formula & symmetry & theory & result \\
\hline
Nb$_{3}$Ru$_{4}$Ga & R-3m, rhombohedral & DFT (r2SCAN) & density 10.3 g/cm³ \\
β-mercury peroxide & - & DFT (r2SCAN) & r2SCAN gap without the coupling 0.65 eV \\
V$_{4}$MnRu & P4/mmm, tetragonal & DFT (r2SCAN) & mean spins with what they induce (Mn) 2.01 μB \\
TlMnFeCl$_{6}$ & P312, trigonal & r2SCAN+U+rVV10 & formation energy -1.3 eV per atom \\
Na4MgSi2Te6 & C2 & r2SCAN+rVV10 & electron density of states mass 1.1 m_e; effective density of conduction states at 300 K 3e+19 per cm³; distance to the next conduction band 0.55 eV; hole mass 1.7 m_e; hole density of states mass 3.7 m_e; effective density of valence states at 300 K 1.8e+20 per cm³ \\
BiReO4(OH)2 & P1 & r2SCAN shifted to the HSE06 gap & refractive index at 589 nm (nearly perpendicular to the bc plane) 2.21; refractive index at 589 nm (at 31° from b) 2.38; refractive index at 589 nm (at 58° from c) 2.49 \\
Ru$_{2}$Rh$_{4}$Pt$_{3}$ & C2/m, monoclinic & DFT (r2SCAN) & electrons per atom (filled shells, Ru 4d) 7.1; band centre from the Fermi level (filled shells, Ru 4d) -3.29 eV; electrons per atom (filled shells, Rh 4d) 8.2; band centre from the Fermi level (filled shells, Rh 4d) -3.03 eV; electrons per atom (filled shells, Pt 5d) 8.8; band centre from the Fermi level (filled shells, Pt 5d) -4.07 eV \\
TaNi$_{6}$Al & P6$_{3}$/mmc, hexagonal & DFT (r2SCAN) & interband ε2 (0.5 eV) 43; interband ε2 (0.75 eV) 37; interband ε2 (1 eV) 45; interband ε2 (1.25 eV) 42; interband ε2 (1.5 eV) 43; interband ε2 (2 eV) 35 \\